Calculated properties

Task: estimate the GGA-PBE result for a neutral B vacancy (site 1 of 3) in hP12-WB2 (P63/mmc) (48-atom cell).
Answer: density of states N(E) averaged over approximately EF ± 0.4 eV 0.297 states/eV per atom

Q: What does GGA-PBE give for In on the Si site (In_Si) (10-fold site) in PdRuSi4 (R-3m) (1 in every 16 substituted)?
A: The lattice parameter a is 4.118 angstrom, the c-axis lattice parameter is 19.79 angstrom, the average bond length at the dopant site (10 nearest neighbors) is 2.798 angstrom and the per-atom volume change ΔV/V0 is 2.878 %.

Q: What does GGA-PBEsol give for the rock-salt lutetium monosulfide (110) surface (Fm-3m) (11.3 Å thick film)?
A: The surface energy γ is 1.20 J/m^2.

Task: estimate the HSEsol result for the CuPt-ordered AlGaAs2 (11-20) surface (4.1 Å thick film).
Answer: calculated lowest direct bandgap 2.538 eV

Q: What does HSE06@PBE give for the (010) surface plane of AlNbO4 (aluminum orthoniobate) (Pbcn) (16.9 Å thick film)?
A: The electron affinity (EA) is 3.32 eV.

Task: estimate the PBE+D3(BJ) result for In2O2ClBr (Pmm2).
Answer: lattice parameter a 3.607 angstrom, b-axis lattice constant 4.091 angstrom, c-axis lattice parameter 8.388 angstrom, ρ 5.058 g/cm^3, average nearest-neighbor distance 2.302 angstrom and average layer spacing d_avg 8.388 angstrom

Q: What does WC give for Hf substituting for Sc in ScNi2 (Fd-3m) (25% Hf) (remark: doubtful: the average over energy may be far from the value at the Fermi level itself, and can even change the other way)?
A: The density of states N(E) averaged over approximately EF ± 0.4 eV is 0.755 states/eV per atom.

Task: estimate the r²SCAN result for GeCSi6 (Cm).
Answer: density of states N(E) averaged over approximately EF ± 0.4 eV 0.046 states/eV per atom and enthalpy of mixing ΔH_mix from the C2/m end members GeSi3 and CSi3 -9.383 meV per atom

Q: What does GGA-PBEsol give for a neutral Al antisite on the P site (Al_P) (site 5 of 6) in Al5GaP6 (P3m1) (36-atom host supercell) (remark: doubtful)?
A: The net magnetic moment of the simulation cell (spin only) is 0.250 μ_B and the largest local magnetic moment (spin contribution) is 0.020 μ_B.

Q: What does r²SCAN+SOC give for Ta3TiC3 (R3m)?
A: The density of states N(E) averaged over approximately EF ± 0.2 eV is 0.419 states/eV per atom.

Task: estimate the GGA-PBE result for a film with its surfaces parallel to the (10-10) planes of Ru (elemental ruthenium) (with a thickness of about 12 Å).
Answer: work function 4.79 eV

Q: What does GGA-PBEsol give for the (010) surface plane of SiO2 (silicon(IV) oxide) (Cc) (8.7 Å thick film)?
A: The electron affinity (EA) is 4.88 eV.
In the lab, SiO2 (amorphous) shows an electron affinity of 0.9 eV (300 K, approximate).

Task: estimate the MACE-MPA-0 (machine-learned potential) result for O on the N site (O_N) in Ga2NP (R3m) (1 in every 7 substituted).
Answer: ΔE_sub -2.47 eV

Q: What does GGA-PBEsol give for Sb on the Ge site (Sb_Ge) in Si2GeSn (R3m) (14.3% Sb-doped, under -2.4% (0001) epitaxial strain)?
A: The lattice parameter a is 3.966 angstrom, the c-axis lattice parameter is 20.59 angstrom, the average bond length at the dopant site (4 nearest neighbors) is 2.694 angstrom and the per-atom volume change ΔV/V0 is 1.106 %.

Task: estimate the MACE-MPA-0 (machine-learned potential) result for CuCoSbAs (P3m1).
Answer: elastic constant C44 25.02 GPa, νH 0.349, polycrystalline longitudinal sound velocity 4.295 km/s, vt (polycrystal) 2.067 km/s and Debye temperature derived from elastic moduli 271.6 K

Q: What does r²SCAN give for the Zn2CuIrLu4 (10-10) surface (R-3m) (4.1 Å thick film)?
A: The work function is 3.19 eV.